DFT results

Calculations on La-doped Σ3 (111)[1-10] symmetric tilt grain boundary in bcc Mo (preferred segregation site, areal solute density 1/0.69 nm⁻²) with DFT-r2SCAN yield a distance between the lanthanum solute and its closest molybdenum neighbor of 2.72 Å, a net Bader charge of the La solute of 0.75 e and a Voronoi cell volume of the La solute of 19.4 Å3.